Computed values

O⁻ formation from gaseous WO₃ by electron-induced ion-pair dissociation, leaving WO₂⁺; r²SCAN-D4//ωB97X-D3(BJ) (remark: not checked against measurements); 0 K thermochemical threshold energy 13.57 eV